Calculated properties

SrMgPtGe2 in I-4m2, +0.75% biaxial strain in the (001) plane by PET-MAD-S 1.6 (machine-learned potential) => energy difference ΔE with respect to the unstrained lattice 0.782 meV atom⁻¹, mean in-plane normal stress in the tension-positive convention 0.800 GPa